formula; space group; case; theory; remark; formation energy [eV]
tetragonal La2Pd3AuSb4; P-4m2; neutral Au-on-La antisite (Au_La), pure-element reservoirs, 30-atom supercell; r²SCAN+SOC; doubtful: it includes the strain energy of another functional's geometry; 4.7
tetragonal Co3Ga2Al; P4/mmm; neutral N at an interstitial site (N_i), pure-element reservoirs, 24-atom supercell; PBEsol; -; 2.1
tetragonal Nb2Pd9Sb; P4/mmm; neutral C at an interstitial site (C_i), pure-element reservoirs, 24-atom supercell; PBEsol; -; 1.7
hexagonal Rh6BSn4; P6_3/mmc; neutral vacant Sn site (Va_Sn) (site 1 of 3), pure-element reservoirs, 44-atom supercell; PET-OMat-S (machine-learned potential); -; 3.0
tetragonal In2GaTe2Se; I4mm; neutral Se-on-Te antisite (Se_Te) (next to 1 Ga and 5 In), pure-element reservoirs, 30-atom supercell; r²SCAN+D3(BJ); doubtful: it includes the strain energy of another functional's geometry; -0.3
H-type La2Si2O7; P-1; neutral vacant La site (Va_La) (site 2 of 4), pure-element reservoirs, 44-atom supercell; HSE06; doubtful: it includes the strain energy of another functional's geometry; 15.3
tetragonal ZrTiSi2Se2; P4mm; neutral Si-on-Se antisite (Si_Se) (4-fold site), pure-element reservoirs, 24-atom supercell; LDA; -; 1.8
Mg4Pd2Sn5; P2/m; neutral Mg interstitial, 33-atom cell, from the pure elements; PET-OMat-S (machine-learned potential); -; 0.9